Simulation summary

Formula	Symmetry	Case	Functional	Remark	Result
rhombohedral lanthanum aluminum oxide	R-3c, No. 167	N_O, spin magnetic moments of 0 and 1 μB in charge states +3 and +2, respectively, metastable in charge state +2	HSE06 + one-dimensional multiphonon theory	it has rearranged away from the named sites; one charge is never the lowest (negative U); from an extrapolated curve; near or past the s-wave limit, so it only shows fast capture; such values missed their lab check badly, and real capture can be far faster	direct NMP electron capture cross section, 300 K, charge state +3 4.3e-13 cm²; direct NMP electron capture cross section, 150 K, charge state +3 9.8e-13 cm²; direct NMP electron capture cross section, 450 K, charge state +3 2.6e-13 cm²; electron capture coefficient C_n at 300 K by direct multiphonon capture, initial charge state +3 6.7e-06 cm³/s; local Arrhenius activation energy of the electron-capture cross-section σ_n at about 300 K, trap charge +3 before capture -0.03 eV
amorphous phase of In-Ga-Zn-O with 3:1:2 cation stoichiometry	-	O atom (bonded to 3 In and 1 Ga; 3.20 Å from the defect) at an O vacancy with one H 2.8 Å away (charge -1; as H on metal; the missing O was bonded to 2 In, 1 Ga and 1 Zn; the metals nearest to the vacant site are In at 1.5 Å, In at 2.1 Å, Zn at 2.2 Å, Ga at 2.2 Å and Ga at 3.4 Å)	r2SCAN meta-GGA	such values missed their lab check; a learned potential made the glass; metals trap two of the electrons, and in HSE06 such forms are almost never as stable as charge +1	¹⁷O C_Q -2.81 MHz; quadrupolar asymmetry 0.45
a shorted capacitor of tetragonal (P4mm) PbTiO3 (001) between Pt(001) electrodes	-	17 cation planes thick, ending in TiO2, fcc Pt strained to fit the film, abrupt single-domain model, with Al in place of all the outermost cations at its top interface, polarized toward the top interface, reached by spontaneous reversal from the opposite polarity	PBEsol with a finer k-mesh on r2SCAN+rVV10 geometries	the same calculation in HSE06 missed its lab check; carriers spilled into the film in r2SCAN+rVV10, so barriers and fields reflect a pinned band edge, not the interface	electron barrier Φ_e at the interface with negative bound polarization charge 0.56 eV; n-type Schottky barrier with polarisation pointing towards the interface -0.06 eV; Schottky barrier for holes Φ_Bp (P away from the contact) 1.09 eV; hole injection barrier at the electrode to which the polarization points 1.70 eV
β-ZrF4(-111)	-	ligand transfer F* + Ga(NMe2)3 → NMe2* + GaF(NMe2)2, which hands NMe2 to a top Zr atom (originally bonded to 6 F), 1.80 nm² cell	HSE06-D3(BJ)//r2SCAN+rVV10	not checked against measurements	energy of the lowest-energy bound state located relative to the separated reactants -1.86 eV; reaction energy from the deepest bound state found to the separated products 1.93 eV
wurtzite AlN	P63mc	Ge on Al's site next to Sc on Al's site, charge +1, atom: Ge with 4 N at 1.85 to 1.89 Å, part of the defect	r2SCAN meta-GGA	-	ground-state q_Bader(Ge) 2.03 e
CH3Cl* on Al/Cu-terminated θ-CuAl2(101)	-	-	detailed balance with unit sticking on rev-vdW-DF2	this method missed its lab check on binding energies	log10(k_d/s⁻¹) for desorption at 200 °C 11.8; log10(k_d/s⁻¹) for desorption at 300 °C 12.2; log10(k_d/s⁻¹) for desorption at 400 °C 12.4
(101)-oriented alpha-cristobalite SiO2 with 4.9 Q3 Si-OH surface sites per nm²	-	band of the symmetric C-H stretch of CH3 bonded to O (one mode per cell) at the reacting site after the step O-HfCl3* + MeOH → O-HfCl2(OMe)* + HCl (earlier: HfCl4 binds at O-H and loses Cl as HCl), cell area 1.6 nm²	r2SCAN+rVV10	such values missed their lab check in r2SCAN+rVV10; the product may have lower forms	harmonic normal-mode frequency 3003 cm⁻¹; 0→1 transition wavenumber (Morse oscillator estimate) 2875 cm⁻¹; harmonic frequency with H replaced by D 2149 cm⁻¹
3C-SiC	F-43m	interstitial Si, 3C polytype, charge +3, spin 1/2, about C3v symmetry, nucleus: Si with 4 C at 1.81 to 2.01 Å and 1 Si at 2.40 Å, 2.4 Å from the atom with the most spin, mean of 3 alike	DD-PBE0 on HSE06 geometries	the cell is far too small for this state; the isotropic part lacks core polarization	isotropic hyperfine interaction with the ²⁹Si nucleus -5.44 MHz; axial spin-dipolar term b of the ²⁹Si A-tensor (A∥ = a_iso + 2b) -2.75 MHz